First-principles data

crystal  system  functional  result
MnP-type platinum silicide  -  DFT-LDA  electronic DOS in a window of about ±0.4 eV centered on the Fermi energy 0.249 states/eV per atom
(1 1 0)-oriented zinc-blende cadmium telluride surface  13.6 Å thick  DFT-LDA  surface energy 0.35 J/m^2